Simulation summary

Cu2HgGeSe2Te2 [C2] was studied in r²SCAN, where its formation enthalpy equals -0.21 eV atom⁻¹.